{"formula": "gas-phase silylation reaction YCl₃ + SiH₄ → Y(SiH₃)Cl₂ + HCl", "xc": "ωB97X-D3(BJ)", "Y–Cl interatomic distance for the bond that reacts in the first reactant [angstrom]": 2.43, "BO_Mayer(Y–Cl) of the reacting bond in reactant 1": 1.02, "Hirshfeld charge of Y in the first reactant [e]": 0.87, "length of the reacting H–Si bond in the second reactant [angstrom]": 1.48, "Mayer bond order of the reacting H-Si bond in the second reactant": 0.96}
{"formula": "adsorbate-free W(110)", "case": "O atom (in C5MoO5; bonded to C, and to 2 W of the surface) of the adsorbed product of the step Mo(CO)6 → Mo(CO)5* + CO*, surface coverage 0.88 nm⁻²", "xc": "PBEsol ΔSCF on r2SCAN+rVV10 geometries", "remark": "its lab check passed, but had no case like this; the product may have lower forms", "EB(O 1s) (EF = 0, calibrated to one experimental line) [eV]": 531.64}
{"formula": "gas-phase dissociative ionization e⁻ + HfCpCl3 → HfCl3⁺ + Cp + 2 e⁻", "xc": "ωB97M-V//ωB97X-D3(BJ)", "remark": "not checked against measurements", "0 K thermochemical threshold energy [eV]": 12.33}
{"formula": "zinc-blende SiC", "case": "point defect Feᵢ, charge state 0, 2 unpaired spins, defect concentration 1e20 cm⁻³", "xc": "r2SCAN + T-matrix and Boltzmann transport", "remark": "this method missed its lab check; leaves out scattering by the defect's spin or reorientation; may not be converged in the phonon mesh", "lattice thermal conductivity (LTC) at T = 200 K [W/(m K)]": 272, "lattice thermal conductivity (LTC) at T = 400 K [W/(m K)]": 156, "lattice thermal conductivity (LTC) at T = 600 K [W/(m K)]": 113}
{"formula": "Ir single atom on free-standing 1L 1H-MoS₂ with an opposite-face S divacancy at minimum separation, at 4% biaxial tensile strain", "xc": "r2SCAN+rVV10", "remark": "not checked against measurements; leaving the opening costs more", "penetration barrier through the sheet from the landing site [eV]": 0.47}
{"formula": "methylated amorphous SiO2 (a model of SiOCH), with 2.8 Si-CH3 and 1.4 OH per nm²", "case": "reaction Ru(tmm)(CO)3 → Ru(tmm)(CO)2* + CO (Ru(tmm)(CO)3 = tricarbonyl(trimethylenemethane)ruthenium) at a full inhibitor layer of butanoic acid (bound by nPrCOOH + OH* → C4H7O2* + H2O; 0.7 per nm²), 1.45 nm² cell", "xc": "rev-vdW-DF2//r2SCAN+rVV10", "remark": "not checked against measurements; an unconfirmed saddle; one patch of a glass that a learned potential made; the slab may have a lower form", "ΔETS (vs. separated reactants) [eV]": 1.26, "activation energy from the adsorbed state [eV]": 1.74, "shift of the transition-state energy by the inhibitor, inhibited less uninhibited surface, each at its best site [eV]": 0.05}
{"formula": "Si₃H₈* → SiH₃SiHSiH₃* + H* step on the Ni-terminated δ-Ni₂Si(100) slab (axes b < a < c)", "xc": "harmonic transition-state theory on rev-vdW-DF2", "remark": "this method missed its lab check on barriers; the barrier may be too low, as DFT didn't follow the whole path; it probably has a faster way to split", "base-10 logarithm of the reactive sticking coefficient at 300 °C": 0.0}
{"formula": "non-crystalline InGaZnO₄", "case": "O atom (bonded to 1 In, 1 Ga and 1 Zn at 1.81 to 2.10 Å), sample 7, generated by quenching, no defect introduced", "xc": "HSE06 on r2SCAN geometries", "remark": "such values missed their lab check; a learned potential made the glass; the sign means little, as η is near 1", "¹⁷O C_Q [MHz]": -3.39}
{"formula": "a shorted capacitor of wurtzite AlN (0001) between Ni(111) electrodes", "case": "8 cation planes thick, fcc Ni strained to fit the film, abrupt single-domain model", "xc": "RPBE on r2SCAN+rVV10 geometries", "remark": "the same calculation in r2SCAN+rVV10 missed its lab check; includes any change in the interface's bonding", "ΔΦB for electrons (P away from electrode − P toward electrode) [eV]": -0.25}
{"formula": "adsorbed H₂ on bare Co(0001)", "case": "1.19 intact molecules per nm²", "xc": "RPBE", "remark": "the same calculation in r2SCAN+rVV10 missed its lab check; partly dissociated, with a bond stretched by over 18%; at best metastable, as a reacted form is lower in r2SCAN+rVV10", "adsorption energy, negative when adsorption is favourable [eV]": -0.04}
{"formula": "pristine Mo(110) surface", "case": "reaction Et* + H* → C2H6 (ligand's removal by adsorbed hydrogen; following C2H6 → Et* + H*), slab model with a 1.12 nm² lateral cell", "xc": "RPBE//r2SCAN+rVV10", "remark": "not checked against measurements", "energy change of reaction, final state = separated products [eV]": 0.05, "ΔEr to the adsorbed product state, prior to desorption [eV]": 0.32, "desorption energy E_des (gaseous product) [eV]": -0.27}
{"formula": "(0001) surface of ruthenium with every fcc hollow occupied by one hydrogen atom", "case": "I atom (bonded to 3 Ru of the surface) of reacted SiI4 (split into I3Si (on Ru) and I (on Ru)), surface coverage 0.99 nm⁻²", "xc": "PBEsol ΔSCF on r2SCAN+rVV10 geometries", "remark": "its lab check passed, but had no case like this; other products may be lower", "EB(I 3d5/2) (EF = 0, calibrated to one experimental line) [eV]": 619.61}
{"formula": "bare m-HfO₂(1̄11) surface", "case": "ordered monolayer of the thiol C7H8S (R-SH → RS* + H*, R = benzyl, H* on a surface anion)", "xc": "rev-vdW-DF2", "remark": "this kind of calculation missed its lab check; at one density or more, protons moved, so the layer isn't quite the equation's product", "surface coverage giving the lowest energy per molecule, out of 2.29 and 4.58 [molecules/nm²]": 2.29}
{"formula": "H2O adsorbed on hydroxylated tetragonal SrTiO3(001), SrO-ended, with 3.3 OH that bridge two Sr and 3.3 lattice OH per nm²", "case": "coverage 0.83 per nm², intact", "xc": "rev-vdW-DF2//r2SCAN+rVV10", "remark": "not checked against measurements; the real surface's reconstruction is left out; the surface is metastable, as it has a lower form", "adsorption energy, negative when adsorption is favourable [eV]": -0.83}
{"formula": "Si0.5Ge0.5(100)-(2×1), with one H on each dimer atom", "case": "reaction Ge-H* + HfCl4 → Ge-Cl* + HfHCl3, 1.22 nm² cell, gas at 10 Pa", "xc": "transition-state theory on r2SCAN+rVV10", "remark": "this method missed its lab check on sticking probabilities; one random arrangement of the alloy; with estimated vibrations", "log10(A / s⁻¹) for the reaction from the adsorbed state at 250 °C": 12.2, "base-10 logarithm of the unimolecular rate constant from the adsorbed state in s⁻¹ at 250 °C": 0.6}
{"formula": "WF₃Cl₂ + Cl⁻ channel of DEA to gaseous WF₃Cl₃", "xc": "ωB97M-V//ωB97X-D3(BJ)", "remark": "not checked against measurements", "0 K thermochemical threshold energy [eV]": -1.14}
{"formula": "*HCOOH → *HCOO + *H over Rh(111)", "xc": "r2SCAN+rVV10//rev-vdW-DF2", "remark": "the same calculation in rev-vdW-DF2 missed its lab check; the slab's lower magnetic state isn't used", "reaction barrier measured from the adsorbed reactant [eV]": 0.40, "apparent activation energy relative to the gas-phase reactant [eV]": -0.53}
{"formula": "near-interfacial V_O in an amorphous Al₂O₃/SiO₂ bilayer, both layers amorphous", "case": "a-SiO₂ side, 3.1 Å from interface 1, site with 2 Si nearest neighbors", "xc": "DFT-HSE06", "remark": "one site in one model; this method missed its lab check", "A_iso(29Si) of the atom with the highest spin population, q = +1 [MHz]": -1251.1}
{"formula": "F substituting for O in amorphous HfO₂ sandwiched between Ru(0001) electrodes", "case": "in the a-HfO₂ dielectric, 9.1 Å from the terminating plane of the electrode at interface 1, first shell of 3 Hf, density per area 10.5×10¹³ cm⁻²", "xc": "LAK", "remark": "one site in one model", "q at EF of the electrode [e]": 1, "electrons donated by the defect to the electrode (Bader)": 0.40, "Q_Bader(F) [e]": -0.81}
{"formula": "sapphire (Al₂O₃)", "case": "point defect Auᵢ, overall spin moment 1 μB when the defect charge is +2, 0 μB when it is +1", "xc": "HISS", "remark": "the same atoms are lower as another defect; it has rearranged away from the named sites; such barriers missed their lab check, and real ones can be far lower", "hole capture barrier from Marcus theory (initial charge state +1) [eV]": 0.57}
{"formula": "polar orthorhombic (Pca21) HfO₂ with Sr on 3.12% of the cation sites and compensating vacancies on 1.56% of the O sites", "case": "(001) film under 0% biaxial strain, one quasirandom Hf₃₁SrO₆₃ supercell, lowest of the unconstrained polarization-reversal paths found, 32 f.u. reversed", "xc": "DFT-PBEsol", "remark": "not checked against measurements", "polarization reversal barrier [meV per formula unit]": 34.0}
{"formula": "polar orthorhombic (Pca21) ZrO2 with Ba on 6.25% of the cation sites and W on 6.25% of the cation sites", "case": "stress-free, one quasi-random Zr28Ba2W2O64 cell, single domain, axis 1 the long one and 3 along the polarization as counted from fluorite", "xc": "r2SCAN+rVV10", "remark": "not checked against measurements", "elastic stiffness constant C11 [GPa]": 248, "elastic stiffness constant C22 [GPa]": 308, "elastic stiffness constant C33 [GPa]": 312, "elastic stiffness constant C23 [GPa]": 119, "elastic stiffness constant C13 [GPa]": 75, "elastic stiffness constant C12 [GPa]": 99}
{"formula": "cubic InP", "sg": "F4̄3m", "case": "uniaxial deformation normal to the (100) planes, Poisson effect suppressed", "xc": "DFT-r2SCAN", "bond distance r_In–P (bond with the largest elongation, ε_tensile = 0%) [angstrom]": 2.558, "bond distance r_In–P (bond with the largest elongation, ε_tensile = 1.2%) [angstrom]": 2.568, "bond distance r_In–P (bond with the largest elongation, ε_tensile = 3%) [angstrom]": 2.583, "bond distance r_In–P (bond with the largest elongation, ε_tensile = 6%) [angstrom]": 2.610, "bond distance r_In–P (bond with the largest elongation, ε_tensile = 9%) [angstrom]": 2.636, "bond distance r_In–P (bond with the largest elongation, ε_tensile = 12%) [angstrom]": 2.664}
{"formula": "reaction SiH2Cl2* → SiH2Cl* + Cl* on Si-terminated C54-TiSi2(111) precovered with 10.3 Cl per nm²", "case": "slab area 1.36 × 10⁻¹⁴ cm² per cell", "xc": "harmonic transition-state theory on rev-vdW-DF2", "remark": "this method missed its lab check on clean surfaces' barriers; the surface itself rearranges; the layer rearranges into a lower form than its reference; an adsorbed state may be short-lived; the layer has a lower arrangement that the search missed; counts from the reactant's rearranged layer; may include a further rebuilding of the surface; only an estimate, as no saddle converged", "log10 of the rate constant of the forward reaction in s⁻¹ at 200 °C": -21.3, "log10 of the rate constant of the forward reaction in s⁻¹ at 300 °C": -15.7, "log10 of the rate constant of the forward reaction in s⁻¹ at 400 °C": -11.9, "lg(k_rev/s⁻¹) at 300 °C, site-normalised, unit coverages": -12.7}
{"formula": "RuO₂ + H⁻ channel of DEA to gaseous RuO₂H", "xc": "r2SCAN-D4//ωB97X-D3(BJ)", "remark": "not checked against measurements", "0 K thermochemical threshold energy [eV]": 2.38}
{"formula": "Ca3Pb", "sg": "Pm-3m", "case": "r2SCAN structure", "xc": "LAK + Boltzmann transport with a constant mean free path", "remark": "the same calculation in r2SCAN missed its lab check; its Fermi surface is small, so slight doping could change this greatly; it has a gap, or nearly one, in some functional, so may be no metal; the lattice has imaginary phonons at 295 K in one or more functionals", "ordinary RH (295 K, B → 0) [×10⁻¹⁰ m³/C]": -108}
{"formula": "Zr₂InN MAX phase", "case": "DFT-r2SCAN optimised crystal structure", "xc": "r2SCAN with spin–orbit coupling + Boltzmann transport with a constant mean free path", "remark": "not checked against measurements", "relative resistivity change in a transverse magnetic field (orbital effect, averaged over three axes, B times mean free path of 100 T nm) [%]": 2.2, "relative resistivity change in a transverse magnetic field (orbital effect, averaged over three axes, B times mean free path of 1000 T nm) [%]": 53, "orbital Δρ/ρ (B ∥ I, three-axis average, Bℓ = 100 T nm) [%]": 0.49, "orbital Δρ/ρ (B ∥ I, three-axis average, Bℓ = 1000 T nm) [%]": 8.5}
{"formula": "GaF3(01-12) at its sixfold site", "case": "reaction Ga* + 3 F* → Ga vacancy + GaF3(g) at a top Ga atom (originally bonded to 6 F), 2.01 nm² cell", "xc": "ωB97M-V//r2SCAN+rVV10", "remark": "not checked against measurements", "energy cost of releasing the etch product from the surface into the gas phase [eV]": 4.39}
{"formula": "wurtzite Al0.67Sc0.33N with Si on 6.25% of the cation sites and compensating vacancies on 2.08% of the cation sites", "case": "stress-free, one quasi-random Al28Sc16Si3N48 cell, single domain", "xc": "DFT-PBEsol", "remark": "not checked against measurements", "e33 piezoelectric coefficient [C/m2]": 2.53, "e31 piezoelectric coefficient [C/m2]": -0.65, "e15 piezoelectric coefficient [C/m2]": -0.31, "effective piezoelectric stress coefficient e31,f of a clamped film [C/m2]": -2.37}
{"formula": "C-for-S substitution in a freestanding 1T-phase SnS₂ monolayer", "xc": "r2SCAN+rVV10 with spin–orbit coupling", "remark": "the same atoms are lower as another defect; such values missed their lab check", "donor level (0/+1) above Ev [eV]": 1.17, "donor level (0/+1) below Ec [eV]": 0.78, "vacuum-aligned ε(+1/0) [eV]": -5.94}
{"formula": "B33 TiNi", "sg": "Cmcm", "case": "axes a < c < b", "xc": "r2SCAN + Boltzmann transport with electron-phonon scattering", "remark": "this method missed its lab check", "phonon-limited electrical resistivity along a at 295 K [μΩ-cm]": 20.7, "phonon-limited electrical resistivity along b at 295 K [μΩ-cm]": 35.8, "ρc(295 K), phonon-limited [μΩ-cm]": 25.9, "phonon-limited electrical resistivity at 295 K from the direction-averaged conductivity [μΩ-cm]": 26.1, "carrier mean free path of the electrons at 295 K, as the ρλ product over the electron-phonon resistivity [nm]": 7.85}
{"formula": "gas-phase reaction GaEt3(OH2) → GaEt3 + H2O", "xc": "ωB97M(2)//PBE0-D3(BJ)", "remark": "this method missed its lab check", "enthalpy of bond dissociation at 298 K [kJ/mol]": 37.8}